Computed values

| Compound | Space group | Case | Theory | Result |
|---|---|---|---|---|
| Be3AlN3 | #148 | - | r2SCAN meta-GGA | E_f -1.2 eV atom⁻¹ |
| actinium sesquioxide (Ac2O3) | #164 | (01-11) surface plane | r²SCAN+rVV10 | ionization energy 4.7 eV |
| Cs2SrI4 | #55 | - | HSE06 hybrid DFT | calculated smallest valence-to-conduction band separation at the same k-point 4.69 eV |
| Ba4Ag2As2SeS | #164 | - | r²SCAN+rVV10 | magnetic moment per atom 0.0 μB per atom |